Simulation summary

[r²SCAN] rhombohedral AgAsO₃ (space group R3̄), neutral oxygen vacancy defect (Vac_O): change of the net moment by a vacancy = 0.00 μB
[r²SCAN+rVV10] cubic Cd₂₄Be₇GaSe₃₂ (space group P4̄3m): energy of formation = -0.72 eV per atom
[DD-r²SCANH with spin-orbit coupling] alpha-quartz-type GaAsO4 (space group P3121): calculated band gap = 7.41 eV
[r²SCAN] C14 Laves phase BaMg₂: energy of formation = -0.10 eV per atom [experimental value: formation enthalpy = -6.4 kJ/mol (Laves phase)]
[r²SCAN+rVV10] monoclinic Ba₂SiTe₂Se₂ (space group P2₁/m): shear modulus = 16 GPa, Young's modulus = 40 GPa
[r²SCAN+rVV10] cubic perovskite SrFeO3 (space group Pm-3m): density = 5.72 g/cm³, energy above competing phases = -19 meV/atom, cohesive energy = 5.44 eV/atom, states at Fermi level = 0.18 per eV per atom [experimental value: density = 5.488 g/cm³ (perovskite, from unit-cell volume)]
[r²SCAN] monoclinic vanadium(IV) oxide (VO₂) (space group C2), (001) face: work function = 5.08 eV [experimental value: VO2 (P21/c): work function = 4.81 eV]
[HSE] trigonal Al₃₅ZrN₃₆ (space group P3m1): calculated band gap = 1.19 eV